| compound | space group | functional | inverse screening length [Å⁻¹] |
|---|---|---|---|
| Ag(C$_{5}$H$_{5}$N)(SCN) | P2$_{1}$2$_{1}$2$_{1}$, orthorhombic | a fit to the RPA's screening (on r2SCAN's bands) | 1.26 |
| ferroelectric LiTaO$_{3}$ | - | a fit to the RPA's screening (on r2SCAN's bands) | 1.40 |
| pyrochlore Y$_{2}$Ti$_{2}$O$_{7}$ | Fd$\bar{3}$m, cubic | a fit to the RPA's screening (on r2SCAN's bands) | 1.43 |
| AgGeSiP$_{3}$ | Cc, monoclinic | a fit to the RPA's screening (on r2SCAN's bands) | 1.25 |
| wurtzite CdSe | P63mc | a fit to the RPA's screening (on r2SCAN's bands) | 1.17 |
| GeTe$_{2}$ | I$\bar{4}$2d, tetragonal | a fit to the RPA's screening (on r2SCAN's bands) | 1.14 |
| Ca$_{3}$BN$_{3}$ | P4/mmm, tetragonal | a fit to the RPA's screening (on r2SCAN's bands) | 1.34 |
| NiSi$_{3}$P$_{4}$ | I$\bar{4}$2m, tetragonal | a fit to the RPA's screening (on r2SCAN's bands) | 1.29 |